Computed values

Compound  Method  Height of W relative to the top atomic plane of the clean surface [Å]  Displacement Δr of W from its nominal lattice site [Å]  W–N nearest-neighbour distance [Å]  W–Ta nearest-neighbour distance [Å]  Bader charge of the tungsten atom [e]  Maximum relaxation distance of any host atom [Å]
W substituted for one Ta atom 0.6 Å beneath the N-terminated (10-11) surface of ε-TaN  rev-vdW-DF2  -0.64  0.09  1.95  2.82  1.17  0.06